Computed values

Sc4HfN5 (space group #87) (spin-orbit: if heavy) was studied in the Boltzmann equation for a metal (r2SCAN, scaled by Ziman's formula, with PBEsol's spin-orbit correction), where its phonon-limited resistivity at 77 K by Ziman's formula in r2SCAN, with any correction for spin-orbit coupling equals 0.39 μΩ cm. Within r2SCAN+rVV10, HgCd3Se4 (space group #115) is found to have a density of 6.21 g/cm³, an energy above competing phases of 9 meV/atom and a cohesive energy of 2.53 eV/atom.